We ran evGW0@r2SCAN on F6MgNa2Zn (R3, No. 146) and found that its theoretical band gap is 10.31 eV.
When Hg2InLiS2Se2 (P-4, No. 81) (+1% biaxial strain parallel to (001)) is calculated with DFT (PBEsol), the theoretical smallest direct gap is 0.617 eV.